First-principles data

With r2SCAN, we obtain for the Ir_Pt defect (6-fold site) in cubic Ga4 Pt13 Y6 (Im-3m, no. 229) (on 1 of 26 sublattice sites) a lattice constant a of 9.489 Å, a mean distance from the doped site to its 6 nearest neighbours of 2.815 Å and a change in volume per atom of -0.245 %.
Calculations on the Cu_S^× defect in rhombohedral Ca1 Cu3 S3 (R-3, no. 148) (28-site supercell) with vdW-DF-C09 yield a density of states within about 0.4 eV of the Fermi level of 0.575 states/eV per atom.
Calculations on a fcc Ir(311) slab (Fm-3m, no. 225) (6.9 Å thick) with r2SCAN yield a mean distance to the nearest neighbour of 2.594 Å, a distance between the film's outermost nuclei of 5.365 Å and a shortest distance between two atoms of 2.590 Å.
With HSE06, we obtain for the Pb_Pt defect (site 1 of 2) in Ni3Ti-type TiPt3 (on 1 of 24 sublattice sites) a substitution energy of 3.0 eV.
With LDA, we obtain for a tetragonal Mo1 W2(100) slab (I4/mmm, no. 139) (11.0 Å thick) (remark: doubtful: it includes the strain energy of another functional's geometry) a surface energy of 4.2 J/m2.
Calculations on the Sn_Si defect (site 4 of 4) in rhombohedral C5 Si4 W1 (R3m, no. 160) (on 1 of 16 sublattice sites) with optB88-vdW (remark: doubtful: it includes the strain energy of another functional's geometry) yield a substitution energy of 2.9 eV.
Calculations on a (100) film of CaMgPt2Al (about 10 Å thick, with Ga for the outermost Al) with PBEsol yield a mean distance to the nearest neighbour of 2.619 Å, a height between the outermost atoms of 8.487 Å and a distance from a replaced site to the nearest atom of the rest of the film of 2.465 Å.
Calculations on a monoclinic O4 Sb1 Sc1(001) slab (P21/c, no. 14) (5.3 Å thick) with HSE06 yield a mean distance to the nearest neighbour of 1.925 Å, a distance between the film's outermost nuclei of 4.236 Å and a shortest distance between two atoms of 1.880 Å.
Calculations on a trigonal Ag1 Al2 Au2 La1(10-10) slab (P-3m1, no. 164) (11.5 Å thick) with HSE06 yield a calculated band gap of 0.0 eV.
Calculations on the Si_As defect (site 3 of 6) in rhombohedral Al5 As6 In2 Sb1 (R3m, no. 160) (16.7% Si substitution) with SCAN+rVV10 (remark: doubtful) yield a net spin moment of the cell of 0.168 μB and a largest spin moment on one atom of 0.036 μB.
Calculations on rhombohedral Bi1 La1 O6 Sr1 Zr1 (R3, no. 146) with PBEsol yield an energy of mixing from SrBi2ZrO6 and SrLa2ZrO6 in the R3 structure of -6.747 meV/atom.
Calculations on a trigonal ordered Sn0.25Si0.25Ge0.5(10-10) slab (P-3m1, no. 164) (hydrogen-terminated film, 7.1 Å thick) with SOGGA yield an ionization energy of 4.4 eV.
With PBEsol, we obtain for the V_Pd^× defect (4-fold site) in monoclinic La2 P3 Pd4 (C2, no. 5) (relative to the pure elements, supercell of 36 atoms) a formation energy of 1.8 eV.
Calculations on the V_Cu^× defect in tetragonal Cu1 Mo1 Ti6 (I4/mmm, no. 139) (relative to the pure elements, supercell of 32 atoms) with PET-MAD-S 1.6 (machine-learned potential) yield a formation energy of 1.8 eV.
Calculations on monoclinic ordered In0.5Ga0.5P0.75As0.25 (Cm, no. 8) with HSE06 yield a calculated widest gap near the Fermi level of 1.309 eV and a calculated gap between filled and empty levels of 1.309 eV.
With PBEsol, we obtain for a rhombohedral Co1 Ni2 Pt2(11-20) slab (R3m, no. 160) (5.3 Å thick) a work function of 5.0 eV.